Simulation summary

crystal & symmetry & method & result \\
\hline
HfZrO4 & I-4m2 & DFT (r2SCAN) & optical dielectric constant calculated with r2SCAN 4.00 \\
monoclinic RbOsCl$_{6}$ & #15 & r²SCAN+rVV10 & net magnetic moment μ 0.0 Bohr magnetons per atom \\